Experiment gives GeO2 (P3121) a band gap of 6.6 eV (hexagonal, quartz type). With HSE06, we obtain for α-quartz GeO2 (P3121, No. 152) a calculated band gap of 5.08 eV. Calculations on orthorhombic perovskite GeMgO3 (+0.5% biaxial strain in the (001) plane) with LAK yield an electron band mass of 0.40 mₑ. Calculations on Ta2WPtSi4 (Pm) (-0.75% uniaxial strain along [010]) with PBEsol yield a D(E) averaged from about 0.2 eV below to about 0.2 eV above EF of 0.582 states/eV per atom. Calculations on orthorhombic AlH2ScTe2 (Pmm2, No. 25) (at 8 GPa) with PBEsol yield a calculated band gap of 0.00 eV. Calculations on MoP (P-6m2) (at 5 GPa) with rSCAN yield a D(E) averaged from about 0.2 eV below to about 0.2 eV above EF of 0.364 states/eV per atom and an avg. Fermi velocity vF of 6.506 10⁵ m/s. Calculations on B2 PtAl (Pm-3m) with optB88-vdW yield a bulk modulus B0 of 173 GPa. Calculations on a two-dimensional (2D) nanosheet of BCOSc with r2SCAN (remark: doubtful) yield an E_vac − E_CBM of 3.96 eV. Calculations on trigonal GeSi2 (P3m1, No. 156) (-2% uniaxial strain along [0001]) with GW (G₀W₀@PBE) yield a calculated band gap of 0.72 eV. With r2SCAN, we obtain for Zr3Si5C8 (P-4) an enthalpy of formation of -0.15 eV per atom. With PET-OMat-S (machine-learned potential), we obtain for tetragonal KO6TaTi2 (P4mm, No. 99) (at 5 GPa) (remark: not the ground state) an atomic volume of 12.4 Å³/atom. With vdW-DF-cx, we obtain for orthorhombic MoN2W (Pmm2, No. 25) (+1.5% uniaxial strain along [100]) a D(E) averaged from about 0.2 eV below to about 0.2 eV above EF of 0.527 states/eV per atom, an avg. Fermi velocity vF of 5.455 10⁵ m/s, an E(ε) − E(0) of 3.923 meV/atom and a uniaxial normal stress (compression negative) of 7.922 GPa. With PBEsol, we obtain for monoclinic Cr2N7Ti5 (C2/m, No. 12) (C2/m order with 33% unlike pairs) an atomic volume of 9.0 Å³/atom.